Calculated properties

* gas-phase dissociative ionization e⁻ + InCl2(StBu) → InCl(StBu)⁺ + Cl + 2 e⁻: B2GP-PLYP-D3(BJ)//ωB97X-D3(BJ) (remark: not checked against measurements) thermochemical reaction threshold ΔE(0 K) 10.78 eV
* reaction P(OH)(g) + e⁻ → P⁺(g) + OH(g) + 2e⁻: CCSD(T)//ωB97X-D3(BJ) (remark: not checked against measurements) thermochemical reaction threshold ΔE(0 K) 14.12 eV
* the gas-phase dissociative electron attachment e⁻ + SnCp(OH) → Sn(OH) + Cp⁻: ωB97M-V//ωB97X-D3(BJ) (remark: not checked against measurements) thermochemical reaction threshold ΔE(0 K) 0.86 eV
* gas-phase dissociative ionization e⁻ + BMe2(NHMe) → BMe2 + NHMe⁺ (rearranged) + 2 e⁻: ωB97M-V//ωB97X-D3(BJ) (remark: not checked against measurements) thermochemical reaction threshold ΔE(0 K) 11.56 eV
* gas-phase dissociative ionization e⁻ + WCl5(NHMe) → WCl4(NHMe)⁺ + Cl + 2 e⁻: r²SCAN-D4//ωB97X-D3(BJ) (remark: not checked against measurements) thermochemical reaction threshold ΔE(0 K) 10.22 eV
* gas-phase dissociative ionization e⁻ + InH(NMe3) → InH⁺ + NMe3 + 2 e⁻: PBE0-D3(BJ)//ωB97X-D3(BJ) (remark: not checked against measurements) thermochemical reaction threshold ΔE(0 K) 8.45 eV
* gas-phase dissociative electron attachment e⁻ + GeHMeCl2 → GeHMeCl + Cl⁻: ωB97M-V//ωB97X-D3(BJ) (remark: not checked against measurements) thermochemical reaction threshold ΔE(0 K) 0.60 eV
* the gas-phase dissociative electron attachment e⁻ + AlBrI → AlI⁻ + Br: PBE0-D3(BJ)//ωB97X-D3(BJ) (remark: not checked against measurements) thermochemical reaction threshold ΔE(0 K) 1.96 eV
* ion-pair production in the gas phase (e + CBrI₃ → CI₃⁺ + Br⁻ + e): PBE0-D3(BJ)//ωB97X-D3(BJ) (remark: not checked against measurements) thermochemical reaction threshold ΔE(0 K) 6.31 eV
* dissociation of an isolated GeCl₂Br₂ molecule into GeCl₂Br and Br⁻ upon capture of a free electron: ωB97M-V//ωB97X-D3(BJ) (remark: not checked against measurements) thermochemical reaction threshold ΔE(0 K) -0.18 eV
* gas-phase dissociative electron attachment e⁻ + SiMe2I2 → SiMeI2⁻ + CH3: r²SCAN-D4//ωB97X-D3(BJ) (remark: not checked against measurements) thermochemical reaction threshold ΔE(0 K) 1.05 eV
* the gas-phase ion-pair formation e⁻ + CH2SH → HSCH⁺ + H⁻ + e⁻, parent molecule: sulfanylmethyl radical: ωB97M-V//ωB97X-D3(BJ) (remark: not checked against measurements) thermochemical reaction threshold ΔE(0 K) 11.61 eV
* the gas-phase dissociative ionization e⁻ + MeCH=NH → CH2CHNH + H⁺ + 2 e⁻, parent molecule: ethanimine: ωB97M-V//ωB97X-D3(BJ) thermochemical reaction threshold ΔE(0 K) 17.34 eV
* gas-phase dissociative electron attachment e⁻ + YH(vinyl)2 → Y(vinyl)2⁻ + H: PBE0-D3(BJ)//ωB97X-D3(BJ) (remark: not checked against measurements) thermochemical reaction threshold ΔE(0 K) 2.36 eV
* dissociation of an isolated SiF₃(NH₃) molecule into SiF₂(NH₃) and F⁻ upon capture of a free electron: B2GP-PLYP-D3(BJ)//ωB97X-D3(BJ) (remark: not checked against measurements) thermochemical reaction threshold ΔE(0 K) 0.93 eV
* gas-phase dissociative electron attachment e⁻ + SnCl2(NMe3) → SnCl(NMe3)⁻ (as loosely held pieces) + Cl: ωB97M-V//ωB97X-D3(BJ) (remark: not checked against measurements) thermochemical reaction threshold ΔE(0 K) 3.57 eV